TaNi4 (#87) by RPA@r2SCAN -> heat of formation -0.20 eV/atom